DFT results

Formula	Space group	Method	net magnetization [μB/atom]
chromium indium arsenide (Cr2InAs3)	Pmm2	r2SCAN+rVV10	0.0
aluminum silicide (AlSi)	R-3m	DFT (r2SCAN)	0.0
C14 zirconium dialuminide	-	DFT-PBEsol	0.0
yttrium gallium nitride (YGa4N5)	Pmn21	DFT (r2SCAN)	0.0